Calculated properties

DFT (r2SCAN) run on CoIr5Ga4 (space group P4/mmm) finished: mean Bader basin volume V_Bader of Co = 9.6 Å³, mean Bader basin volume V_Bader of Ir = 17.7 Å³, mean Bader basin volume V_Bader of Ga = 9.6 Å³
DFT (r2SCAN) run on Sr8AgSn2 (space group C2/m) finished: mean Bader basin volume V_Bader of Sr = 29.7 Å³, mean Bader basin volume V_Bader of Ag = 71.8 Å³, mean Bader basin volume V_Bader of Sn = 67.3 Å³
DFT (r2SCAN) run on Ti4RhIr (space group P4/mmm) finished: mean Bader basin volume V_Bader of Ti = 11.5 Å³
DFT (r2SCAN) run on FeNi2Pd8 (space group C2/m) finished: mean Bader basin volume V_Bader of Fe = 10.6 Å³, mean Bader basin volume V_Bader of Ni = 11.1 Å³, mean Bader basin volume V_Bader of Pd = 15.3 Å³
r²SCAN+rVV10 run on Li2UBr6 (space group P-31c) finished: mean Bader basin volume V_Bader of Li = 3.9 Å³, mean Bader basin volume V_Bader of U = 19.9 Å³, mean Bader basin volume V_Bader of Br = 37.9 Å³
DFT (r2SCAN) run on La2CeCuS5 (space group Cmc21) finished: mean Bader basin volume V_Bader of La = 20.8 Å³, mean Bader basin volume V_Bader of Ce = 19.7 Å³, mean Bader basin volume V_Bader of Cu = 13.1 Å³, mean Bader basin volume V_Bader of S = 26.3 Å³
r²SCAN+rVV10 run on Cs2CoCrSe4 (space group Fddd) finished: mean Bader basin volume V_Bader of Cs = 38.5 Å³, mean Bader basin volume V_Bader of Co = 13.7 Å³, mean Bader basin volume V_Bader of Cr = 11.8 Å³, mean Bader basin volume V_Bader of Se = 38.1 Å³
DFT (r2SCAN) run on RbAgRuF6 (space group P312) finished: mean Bader basin volume V_Bader of Rb = 27.8 Å³, mean Bader basin volume V_Bader of Ag = 21.6 Å³, mean Bader basin volume V_Bader of Ru = 10.7 Å³, mean Bader basin volume V_Bader of F = 16.5 Å³
DFT (r2SCAN) run on Mg14CoSn (space group P-6m2) finished: mean Bader basin volume V_Bader of Co = 53.4 Å³, mean Bader basin volume V_Bader of Sn = 52.6 Å³
r²SCAN+rVV10 run on Rb3PaPu2Se6 (space group C2/m) finished: mean Bader basin volume V_Bader of Rb = 28.6 Å³, mean Bader basin volume V_Bader of Pa = 22.1 Å³, mean Bader basin volume V_Bader of Pu = 22.9 Å³, mean Bader basin volume V_Bader of Se = 38.1 Å³
DFT (r2SCAN) run on Ru2TaSi (space group I4/mmm) finished: mean Bader basin volume V_Bader of Ru = 16.1 Å³, mean Bader basin volume V_Bader of Ta = 12.1 Å³
DFT (r2SCAN) run on Ca3Ce2NpN6 (space group C2/m) finished: mean Bader basin volume V_Bader of Ca = 12.6 Å³, mean Bader basin volume V_Bader of Ce = 16.7 Å³, mean Bader basin volume V_Bader of Np = 17.1 Å³, mean Bader basin volume V_Bader of N = 16.4 Å³
DFT (r2SCAN) run on Rb3CoO2 (space group Pnma) finished: mean Bader basin volume V_Bader of Rb = 27.4 Å³, mean Bader basin volume V_Bader of Co = 28.3 Å³, mean Bader basin volume V_Bader of O = 17.9 Å³
r²SCAN+rVV10 run on Ba3As (space group R-3m) finished: mean Bader basin volume V_Bader of Ba = 58.6 Å³, mean Bader basin volume V_Bader of As = 48.1 Å³
r²SCAN+U run on Ba3NiO4 (space group R-3) finished: mean Bader basin volume V_Bader of Ba = 23.7 Å³, mean Bader basin volume V_Bader of Ni = 14.6 Å³, mean Bader basin volume V_Bader of O = 15.7 Å³
r²SCAN+U+rVV10 run on CuNpBr6 (space group C2) finished: mean Bader basin volume V_Bader of Cu = 13.5 Å³, mean Bader basin volume V_Bader of Np = 19.3 Å³, mean Bader basin volume V_Bader of Br = 36.9 Å³